Calculated properties

When Au4BaGe2 (C2/m, monoclinic) is calculated with r²SCAN, the enthalpy of formation is -0.36 eV per atom.
When MnBaO2Br (Cmcm, orthorhombic) is calculated with r2SCAN+U, the enthalpy of formation is -2.46 eV per atom.
When ScTa4B6 (Cmmm) is calculated with r²SCAN, the enthalpy of formation is -0.90 eV per atom.
When Mn4Ce4O11 (Pm, monoclinic) is calculated with r2SCAN+U, the enthalpy of formation is -2.94 eV per atom.
We ran r2SCAN+rVV10 on Ba3SbP (Cmmm) and found that its enthalpy of formation is -1.19 eV per atom.
We ran r²SCAN on InPt2Mg3Ca2 (Cm, monoclinic) and found that its enthalpy of formation is -0.73 eV per atom.
We ran r²SCAN on PbCdSe2O6 (R-3, rhombohedral) and found that its enthalpy of formation is -1.06 eV per atom.
We ran r2SCAN+U on CrCuRbF6 (C2, monoclinic) and found that its enthalpy of formation is -2.69 eV per atom.
When IrZnIn (Imma) is calculated with r²SCAN, the enthalpy of formation is -0.27 eV per atom.
When RbCuAsCl6 (C2) is calculated with r2SCAN+U+rVV10, the enthalpy of formation is -1.06 eV per atom.
We ran r2SCAN+rVV10 on Sr2GaGeAs (P21/m) and found that its enthalpy of formation is -0.85 eV per atom.
We ran r2SCAN+U on Li4FeCrO6 (P1) and found that its enthalpy of formation is -2.05 eV per atom.
When Ni15Fe4V (P4/mmm, tetragonal) is calculated with r²SCAN, the enthalpy of formation is -0.14 eV per atom.
We ran r²SCAN on PdLa5 (Cmmm, orthorhombic) and found that its enthalpy of formation is -0.23 eV per atom.
We ran r²SCAN on Ta3Nb4Ru (P4/mmm) and found that its enthalpy of formation is -0.12 eV per atom.
When KRb2At3 (P-3m1, trigonal) is calculated with r2SCAN+rVV10, the enthalpy of formation is -1.51 eV per atom.
We ran r2SCAN+rVV10 on C10H17Cl4N3V (P-1) and found that its enthalpy of formation is -0.29 eV per atom.
When YAuZn2 (Cmcm) is calculated with r²SCAN, the enthalpy of formation is -0.59 eV per atom.
We ran r2SCAN+rVV10 on IrGd6I10 (P-1, triclinic) and found that its enthalpy of formation is -1.47 eV per atom.
We ran r2SCAN+rVV10 on C19H15N3 (P-1, triclinic) and found that its enthalpy of formation is 0.02 eV per atom.
When EuAg2InS4 (I-42m) is calculated with r²SCAN, the enthalpy of formation is -0.91 eV per atom.
When Sn2Ca6NH (Fm-3m, cubic) is calculated with r²SCAN, the enthalpy of formation is -0.92 eV per atom.
We ran r2SCAN+rVV10 on C11H9NO2Se (P-1, triclinic) and found that its enthalpy of formation is 0.01 eV per atom.
We ran r2SCAN+rVV10 on Bi5SrO9 (P1, triclinic) and found that its enthalpy of formation is -1.48 eV per atom.